diamond cubic Si [Fd-3m], Al on Si's site next to B on Si's site, charge -1, C3v symmetry, atom: the defect's B, with 3 Si and 1 Al as neighbours | r²SCAN (remark: a nearby empty level may soften the modes too much) | on-site force constant (stiffest axis, with all other atoms held) 14.2 eV/Å² | on-site force constant (middle axis, with all other atoms held) 13.6 eV/Å² | on-site force constant (softest axis, with all other atoms held) 8.06 eV/Å²